Calculated properties

With the study of a defect in DD-RSH-CAM (with r2SCAN+rVV10's lattice and size correction), we obtain for a F interstitial (F(i)) in monoclinic As2O3 (P21) a depth of the defect donor level below the conduction band edge (DD-RSH-CAM functional) of 3.42 eV, a DD-RSH-CAM acceptor transition level of the defect relative to the valence band maximum of 2.21 eV and a deepest defect level from the nearest band edge (DD-RSH-CAM) of 2.21 eV. Calculations on the (0 0 1) monoclinic Pb3(BO3)2 surface (C2/m) with r2SCAN meta-GGA yield an ionization potential (IP) of 5.43 eV.